First-principles data

crystal	symmetry	case	functional	result
Au2Nb3Zr3	R32, no. 155	-	N12-SX	calculated band gap 0.00 eV
barium zincate (BaZnO2)	Cmcm, no. 63	neutral missing oxygen atom (v_O) (site 2 of 2), 32-atom cell, from the pure elements	MACE-MPA-0 (machine-learned potential)	formation enthalpy 4.49 eV
Zn2MgSSe2	I-4m2, no. 119	substitutional phosphorus on the selenium site (P_Se), 1 in 10	PBEsol	total magnetization of the cell 1 Bohr magnetons; maximum spin magnetic moment on a single atom 0.325 Bohr magnetons
AlZn2Ba	R3m, no. 160	-	rMS-RPBEl	calculated band gap 0.00 eV
Ti4BaO6	P4/mmm, no. 123	neutral missing oxygen atom (v_O) (6-fold site), 33-atom cell	HSE12s	DOS near EF (about ±0.4 eV) 0.339 states/eV per atom
ZnTa8	I4/mmm, no. 139	-	PBEsol	C33 265.7 GPa; C44 80.54 GPa; Voigt-Reuss-Hill Poisson ratio ν_VRH 0.384
AlSr2GeP	P2_1/m, no. 11	(0 1 0) slab, 4.2 Å film	HSE06	surface formation energy 0.57 J/m2
Mo2W6Cr	Immm	-	PET-OMat-S (machine-learned potential)	atomic volume 15.6 A^3/atom